Computed values

crystal, symmetry, case, theory, result
Ta5Mn4Rh, P4/mmm, "(101) surface, 11.8 Å film", vdW-DF-cx, work function 3.58 eV
Ta2NbMoTe8, "Imm2, #44", -, r2SCAN, density of states within about 0.4 eV of the Fermi level 0.612 states/eV per atom
SnGe, "R3m, #160", "Sn-site Al (Al_Sn) (site 1 of 4), substitution level 1/16", PBEsol, density of states within about 0.4 eV of the Fermi level 0.144 states/eV per atom
In3GaN2As2, Cm, "(010) surface, 7.7 Å film", r2SCAN, mean distance to the nearest neighbour 2.148 Å; distance between the film's outermost nuclei 7.109 Å; shortest distance between two atoms 1.856 Å